First-principles data

Task: estimate the TASK result for interstitial O atom in the vicinity of the a-HfO2/a-In3GaZn2O8 interface (0.9 Å into the amorphous HfO2 from interface 1, bonded to 2 Hf + 1 O at charge +1, bonded to 1 Hf + 1 In + 1 Zn at charge -2) (remark: one site in one model; the same calculation in HSE06 missed its lab check).
Answer: thermodynamic charge-state transition energy (+1/0) measured from the valence band top of amorphous In3GaZn2O8 0.22 eV and thermodynamic charge-state transition energy (0/-2) measured from the valence band top of amorphous In3GaZn2O8 0.49 eV